{"formula": "Ti3NbS6", "sg": "R-3", "xc": "DFT (r2SCAN)", "log moment slope with log volume": 5.10, "hydrostatic bulk modulus [GPa]": 78.6}
{"formula": "SrCoGa", "sg": "P4/nmm", "xc": "r2SCAN+rVV10", "interband ε2 (0.5 eV)": 40, "interband ε2 (0.75 eV)": 45, "interband ε2 (1 eV)": 24, "interband ε2 (1.25 eV)": 20, "interband ε2 (1.5 eV)": 18, "interband ε2 (2 eV)": 14}
{"formula": "CaRh3C", "sg": "Pm-3m", "xc": "DFT (r2SCAN)", "colour CIELAB (L*)": 82, "colour CIELAB (a*)": -4, "colour CIELAB (b*)": 6, "colour CIELAB (C*)": 7}
{"formula": "SrZr2F10", "sg": "C2/c", "xc": "DFT (r2SCAN)", "electron mass (at 7° from a) [m_e]": 2.0, "electron mass (at 7° from the normal to the ab plane) [m_e]": 4.7}
{"formula": "La2Co2Ge", "sg": "C2/c", "xc": "DFT (r2SCAN)", "electrons per atom (filled shells, Ge 4s)": 1.4, "band centre from the Fermi level (filled shells, Ge 4s) [eV]": -8.64, "electrons per atom (filled shells, Ge 4p)": 3.0, "band centre from the Fermi level (filled shells, Ge 4p) [eV]": -2.54}
{"formula": "In", "sg": "Fddd", "xc": "DFT (r2SCAN)", "absorption of a small sphere in water (400 to 700 nm) [μm²/μm³]": 3.9, "absorption of a small sphere in water (700 to 1350 nm) [μm²/μm³]": 1.1}
{"formula": "FeTiSbO6", "sg": "P42nm", "xc": "r2SCAN+U", "gap slope with pressure [meV/GPa]": 12.0, "calculated gap slope with log volume [eV]": -2.54, "calculated least direct gap slope with log volume [eV]": -2.54, "log moment slope with log volume": 0.04, "hydrostatic bulk modulus [GPa]": 212}
{"formula": "C7H7ClCuNO", "sg": "P21/c", "xc": "r2SCAN+rVV10 shifted to the HSE06 gap", "refractive index at 589 nm (at 13° from a)": 1.69, "refractive index at 589 nm (along b)": 1.97, "refractive index at 589 nm (at 20° from c)": 1.98}
{"formula": "Ti3O4", "sg": "Fmm2", "xc": "r2SCAN+U", "volume [Å³ per atom]": 10}
{"formula": "ErAc2ScO6", "sg": "P21/c", "xc": "DFT (r2SCAN)", "mean electron effective mass [electron masses]": 1.20}
{"formula": "A15 Ta3Ge", "xc": "DFT (r2SCAN)", "formation energy [eV per atom]": -0.2}
{"formula": "Ba2NiRuO6", "sg": "Fm-3m", "xc": "r2SCAN+U", "log moment slope with log volume": 0.01, "hydrostatic bulk modulus [GPa]": 142}
{"formula": "MoCrFe4", "sg": "F-43m", "xc": "DFT (r2SCAN)", "interband ε2 (3 eV)": 20, "interband ε2 (5 eV)": 9.6}
{"formula": "Sc3PdO", "sg": "I4/mcm", "xc": "DFT (r2SCAN)", "density [g/cm³]": 5.22}
{"formula": "TaIrCuAl", "sg": "F-43m", "xc": "r2SCAN shifted to the HSE06 gap", "direct absorption at 589 nm [per μm]": 38, "efficiency of an ideal solar cell 0.5 μm thick by direct absorption [%]": 9.1}
{"formula": "Ra2Zn2Sb2O", "sg": "P63/mmc", "xc": "r2SCAN+rVV10", "electrons per atom (filled shells, O 2p)": 5.4, "band centre from the valence band top (filled shells, O 2p) [eV]": -3.04}
{"formula": "HgGe4Br8", "sg": "C2/m", "xc": "r2SCAN+rVV10", "electrons per atom (filled shells, Hg 5d)": 10, "band centre from the valence band top (filled shells, Hg 5d) [eV]": -4.18, "electrons per atom (filled shells, Ge 4s)": 2.0, "band centre from the valence band top (filled shells, Ge 4s) [eV]": -6.63, "electrons per atom (filled shells, Ge 4p)": 1.7, "electrons per atom (filled shells, Br 4p)": 5.2}
{"formula": "C11H14ClN3O3S", "sg": "P-1", "xc": "r2SCAN + spin-orbit coupling", "valence spin splitting [meV]": 0.00, "valence spin splitting coefficient α [eV Å]": 0.00, "conduction spin splitting [meV]": 0.00, "conduction spin splitting coefficient α [eV Å]": 0.00}
{"formula": "Y10IrSb5", "sg": "Pmc21", "xc": "r2SCAN+rVV10", "electrons per atom (filled shells, Sb 5p)": 3.8, "band centre from the Fermi level (filled shells, Sb 5p) [eV]": -3.13}
{"formula": "Sr2Au4GaAl3", "sg": "P-4m2", "xc": "DFT (r2SCAN)", "states at the Fermi level [per eV per atom]": 0.44}
{"formula": "K2Ta3WO12", "sg": "R-3m", "xc": "DFT (r2SCAN)", "formation energy [eV per atom]": -2.7}
{"formula": "Ba2PtIn3", "sg": "Cm", "xc": "DFT (r2SCAN)", "bulk modulus [GPa]": 38}
{"formula": "K2B4O5(OH)4·H2O", "sg": "P-1", "xc": "DFT (r2SCAN)", "gap slope with pressure [meV/GPa]": 120, "calculated gap slope with log volume [eV]": -4.00, "calculated least direct gap slope with log volume [eV]": -4.19, "hydrostatic bulk modulus [GPa]": 33.3}
{"formula": "Ba2UMoO6", "sg": "Fm-3m", "xc": "r2SCAN+U", "largest spin moment within a sphere [μB]": 1.68}